Simulation summary

We ran r2SCAN on HSE06 geometries on a nearest-neighbor Ba_Hf–F_O pair in monoclinic HfO2 [P21/c] (charge 0, spin 1/2, on the O site with 3 Hf at a mean 2.08 Å, about C1 symmetry, nucleus: O with 3 Hf at 2.00 to 2.88 Å, 1 O at 2.04 Å and 1 Ba at 2.45 Å, 2.04 Å from the atom with the most spin) (remark: this charge is never the stable one; in a test radical the isotropic part was over 25% off the all-electron value) and found that its isotropic ¹⁷O hyperfine coupling a is -85.3 MHz and its axial ¹⁷O hyperfine coupling b (A∥ = a + 2b) is -71.2 MHz. We ran r2SCAN on HSE06 geometries on a nearest-neighbor H_i–H_i pair in theta-Al2O3 [C2/m] (charge -1, spin 1/2, about C1 symmetry, nucleus: O with 3 Al at 1.76 to 1.83 Å, 2.53 Å from the atom with the most spin) (remark: this charge is never the stable one; in a test radical the isotropic part was over 25% off the all-electron value) and found that its isotropic ¹⁷O hyperfine coupling a is -33.6 MHz and its axial ¹⁷O hyperfine coupling b (A∥ = a + 2b) is -6.69 MHz.